First-principles data

| formula | system | method | remark | result |
|---|---|---|---|---|
| single-layer Ga2S3 with an α-In2Se3-type structure | biaxial strain ε = +1%, relaxation started from a polar configuration, tetrahedrally coordinated metal below and octahedrally coordinated metal above | DFT (PBEsol) | not checked against measurements | valence band edge referenced to the upper vacuum level -6.849 eV; conduction-band minimum (CBM) measured from the upper-surface vacuum level -5.187 eV |
| SnS-structured monolayer GeSe | -4% equibiaxial strain, relaxation seeded with a polar structure | r²SCAN+rVV10 | not checked against measurements | valence band maximum relative to the vacuum above (at 0.80 of the way from Γ to X) -4.330 eV; CBM at 0.80 of Γ→Y vs. vacuum (top surface) -3.506 eV |